| crystal | symmetry | method | largest lasting moment of a d shell in the paramagnet [μB] | largest instantaneous moment of a d shell [μB] |
|---|---|---|---|---|
| Ni$_2$CoTi | P4/mmm, tetragonal | PBEsol+DMFT | 0.308 | 1.614 |